Simulation summary

[r2SCAN+D3(BJ)] trigonal Hf₂VS₄Se₂ [P3m1, trigonal], cell parameters taken from Mo₂VS₄Se₂: density of states N(E) averaged over approximately EF ± 0.2 eV = 0.117 states/eV per atom, spin polarization near EF = 29.96 %, highest spin moment of any atom = 1.043 μ_B
[DFT-PBEsol] trigonal Pd₂AuAgSn₄ [P3̄m1, trigonal], cell parameters taken from Pd₂AuCuSn₄: bulk modulus B = 131 GPa
[DFT-PBEsol] W [Pm-3n] (remark: doubtful): density of states N(E) averaged over approximately EF ± 0.2 eV = 0.360 states/eV per atom
[MS-PBEl] hexagonal Ta₄AuC₂Sb [P6̄m2, hexagonal]: density of states N(E) averaged over approximately EF ± 0.2 eV = 0.288 states/eV per atom
[DFT-r2SCAN] tetragonal KCuC₂ [P4/mmm, tetragonal]: theoretical energy band gap = 1.86 eV
[DFT-PBEsol] hexagonal Mg₇Sn [P6̄m2, hexagonal]: bulk modulus B = 41 GPa
[DFT-r2SCAN] tetragonal ordered Sr₀.₅Ca₀.₅ZrO₃ [P4/mmm, tetragonal]: CBM effective mass = 0.52 m0
[DFT-PBEsol] tetragonal MnFeGe₂ [P4/mmm, tetragonal], (100) in-plane biaxial strain of -0.75%: theoretical energy band gap = 0.00 eV